Simulation summary

With HSE06 hybrid DFT, we obtain for the (11-20) surface of CdHg3ZnTe5 [R3m] (4.5 Å film) a calculated band gap of 2.3 eV.